At the GGA-PBEsol level, YScAlIn3Te6 (space group C2) (C2 order with 53% unlike pairs) shows a near-Fermi-level density of states (DOS, window half-width ≈ 0.4 eV) of 0.384 states/eV per atom and a total energy with respect to the C2 configuration with 40% unlike-atom pairs of 39.93 meV atom⁻¹. According to r²SCAN, Si4CSn3 (space group Pmm2) (+2% biaxial strain in the (001) plane, other dimensions held) has a ⟨dNN⟩ of 2.284 Å, a minimum distance from Si to its nearest neighbors of 1.933 Å and a maximum first-shell bond length around silicon of 2.576 Å.